| Formula | Symmetry | System | Functional | Remark | Formation enthalpy [eV atom⁻¹] | measured |
|---|---|---|---|---|---|---|
| In2Al3As4P | Imm2 | - | PBE+D3 | doubtful: it includes the strain energy of another functional's geometry | -0.41 | - |
| orthorhombic LaLuO3 | - | - | PBE+D3(BJ) | doubtful: it includes the strain energy of another functional's geometry | -3.54 | - |
| Ge1 Nb1 Sc1 Si1 Te8 | Cm | - | DFT-PBEsol | - | -0.38 | - |
| ilmenite-type ZnSiO3 | R-3 | - | RPBE | doubtful: it includes the strain energy of another functional's geometry | -1.94 | ZnSiO3 (phase not stated): formation enthalpy -1260 kJ/mol (298 K) |
| Al1 K2 Na1 P2 | Ibam | - | DFT-r2SCAN | doubtful: it includes the strain energy of another functional's geometry | -0.71 | - |
| Cd2Zn3S3Te2 | R3m | - | r²SCAN+D4 | doubtful: it includes the strain energy of another functional's geometry | -0.69 | - |
| Ga5As4Sb | R3m | - | DFT-PBE | - | -0.29 | - |
| As1 Ga1 Ni2 | Pmn21 | - | vdW-DF2 | doubtful: it includes the strain energy of another functional's geometry | -0.04 | - |
| Nb1 Pd1 S6 Ta1 | Cm | - | r²SCAN+rVV10 | doubtful: it includes the strain energy of another functional's geometry | -1.02 | - |
| Mg12Co5Ni | C222 | - | MACE-MPA-0 (machine-learned potential) | - | 0.00 | - |
| alpha-Bi2O3 | P21/c | - | PBE+D4 | doubtful: it includes the strain energy of another functional's geometry | -1.35 | formation enthalpy -573.9 kJ/mol |
| Bi1 Ge1 Sb1 Te4 | R3m | - | DFT-r2SCAN | doubtful: it includes the strain energy of another functional's geometry | -0.13 | - |
| Nb6AsP5 | Imm2 | - | DFT-PBE | doubtful: it includes the strain energy of another functional's geometry | -0.97 | - |
| Ge1 Ir1 Mn2 | F-43m | - | DFT-PBEsol | - | -0.16 | - |
| HfNbW2C3 | R3m | - | DFT-r2SCAN | doubtful: it includes the strain energy of another functional's geometry | -0.41 | - |
| Ge1 S1 Se1 Sn1 | P21/m | 2D form, 1 layer | rev-vdW-DF2 | - | -0.37 | - |
| As2 Cs1 Zr2 | I4/mmm | - | DFT-PBE | doubtful: it includes the strain energy of another functional's geometry | -0.72 | - |
| Al3AsN2 | Cmc21 | - | DFT-PBE | - | -0.91 | - |
| Pd1 S3 Se3 Ta2 | Cm | - | PBE+D3(BJ) | - | -0.81 | - |
| Ge1 N8 Si2 Sn3 | Pm | - | MACE-MPA-0+D3(BJ) (machine-learned potential) | - | -0.34 | - |
| Mn1 P1 S3 | C2/m | - | r²SCAN+rVV10 | not the ground state | -0.73 | - |
| skippenite (Bi2Se2Te) | R-3m | 2D form, 1 layer | rev-vdW-DF2 | - | -0.24 | - |
| Sb2 Sc2 Se3 Te3 | Pm | - | DFT-PBE | - | -0.80 | - |
| Ge4 Ta1 W1 | Cmmm | - | WC | doubtful: it includes the strain energy of another functional's geometry | -0.09 | - |